Q: What does r2SCAN+rVV10 give for Cs2MnTe3 in Cmcm?
A: The maximum integrated spin magnetization within an atomic sphere is 4.05 μB.